DFT results

crystal & space group & case & theory & remark & result & experiment \\
\hline
Mg₂Zn₂STe₃ & #25 & - & PET-OMat-S (machine-learned potential) & without LO-TO splitting & maximum zone-center phonon frequency (no LO-TO splitting) 326 cm⁻¹ & - \\
GaBAs₂ & #160 & - & GGA-PBEsol & - & calculated electronic band gap 0.28 eV & - \\
h-boron nitride & - & - & rev-vdW-DF2 & - & lowest zone-center optical phonon frequency (negative if imaginary) 36.04 cm⁻¹ & - \\
In₂GaAlSb₄ & #156 & -2.4% biaxial strain in the (11-20) plane & TPSS & - & density of states N(E) averaged over approximately E_F ± 0.2 eV 0.023 states/eV per atom & - \\
WMo₃ & #2 & - & GGA-PBE & - & density of states N(E) averaged over approximately E_F ± 0.4 eV 0.609 states/eV per atom & - \\
Na₅Cl₄Br & #166 & - & GGA-PBEsol & - & calculated minimum direct energy gap 4.138 eV & - \\
Ta₂NbSi₆ & #21 & - & r²SCAN+rVV10 & - & density of states N(E) averaged over approximately E_F ± 0.2 eV 0.320 states/eV per atom & - \\
PdFe & #187 & on the lattice of CoFe & LAK & - & density of states N(E) averaged over approximately E_F ± 0.2 eV 0.454 states/eV per atom; average band velocity magnitude at E_F 5.393 10⁵ m/s; spin polarization P close to the Fermi level -62.28 %; largest single-site spin moment (m_max) 2.770 μ_B & unstrained PdFe (CuAu (L1_0) type, ordered, P4/mmm): ordered moment = 2.9 μB (for Fe, extrapolated to 0 K, neutron diffraction and magnetization) \\
MgCuZn₂ & #225 & - & GGA-PBE & - & volume 14.6 Å³/atom & - \\
Ta₇TiC₈ & #47 & +1.6% biaxial strain in the (001) plane, other dimensions held & GGA-PBE & - & ⟨d_NN⟩ 2.243 Å; shortest C nearest-neighbour distance 2.228 Å; distance from carbon to the furthest atom in its first coordination sphere 2.271 Å & - \\
cubic lithium bismuthide & #225 & - & PET-MAD-S 1.6 (machine-learned potential) & - & formation energy per atom -0.64 eV atom⁻¹ & formation enthalpy = -232.3 kJ/mol, or -0.6019 eV/atom \\
MgZn3O4 & Amm2 & -2.4% biaxial strain in the (010) plane & PET-MAD-S 1.6 (machine-learned potential) & - & volume 12.0 Å³/atom & - \\
ScFe5 & P6/mmm & at 6 GPa & GGA-PBE & - & total magnetic moment per atom 1.44 μ_B/atom & - \\
Be2BVO6 & R3 & - & HSE03 & - & calculated minimum direct energy gap 4.260 eV & - \\
AgInI₂ & - & two-dimensional structure, -1.6% uniaxial strain along a shortest lattice vector & HSE06@PBE & - & calculated minimum direct energy gap 2.834 eV & - \\
HfGeSi2O8 & P2221 & - & GGA-PBEsol & - & harmonic mean of the directional hole effective masses 1.980 m_e; relative energy vs. C222 ordering -34.34 meV per atom & - \\
antimony triselenide & - & two-dimensional structure, -2% biaxial strain in its plane & PBEsol+D3 & - & IP 5.02 eV & - \\
Pt₂Ni₂GeSi₃ & #6 & - & r²SCAN & doubtful: it includes the strain energy of another functional's geometry & formation energy per atom -0.53 eV atom⁻¹ & - \\
CdZnTe₂ & #115 & -1.5% uniaxial strain along [100] & MACE-MPA-0 (machine-learned potential) & without LO-TO splitting & maximum zone-center phonon frequency (no LO-TO splitting) 156 cm⁻¹ & - \\
Ge3Sn3N8 & R-3m & - & GGA-PBEsol & - & electron effective mass 0.13 m_e & - \\
Hg₃Zn₂S₃Se₂ & #160 & - & SevenNet-l3i5 (machine-learned potential) & without LO-TO splitting & maximum zone-center phonon frequency (no LO-TO splitting) 294 cm⁻¹ & - \\
Ba₃ZrSn₂O₉ & #25 & on the lattice of Ba3ZrTi2O9 & r²SCAN & - & calculated minimum direct energy gap 3.134 eV & - \\
Al₂PAs & #31 & - & LDA & - & volume 21.3 Å³/atom & - \\
SiC₃ & #115 & +4.5% biaxial strain in the (001) plane & LDA & - & energy relative to the unstrained structure 57.14 meV per atom; average of the two in-plane principal stresses (tension taken as positive) 24.28 GPa & - \\
SrCuMnF7 & C2 & - & PBE+U & - & volume 13.3 Å³/atom & - \\
Sc₂O₂Se & #139 & - & r²SCAN & - & electron effective mass 3.18 m_e & - \\
Pb₆PAs₃ & #166 & - & GGA-PBEsol & - & lowest zone-center optical phonon frequency (negative if imaginary) 17.95 cm⁻¹ & - \\
K₂PbCuCl₆ & #225 & at 1.5 GPa & r²SCAN & - & calculated electronic band gap 0.00 eV & - \\
CoNi₂Si₆ & #139 & - & PET-OMAD-S (machine-learned potential) & - & volume 12.8 Å³/atom & - \\
MgCd₂PbO₄ & #38 & - & GGA-PBE & - & calculated electronic band gap 0.98 eV & - \\
DyY & #187 & +2.4% uniaxial strain along [0001], other dimensions held & LDA & - & total magnetic moment per atom 2.33 μ_B/atom & - \\
Mn₂Sb₂O₅ & #164 & at 4.5 GPa & PBE+D2 & - & total magnetic moment per atom 1.11 μ_B/atom & - \\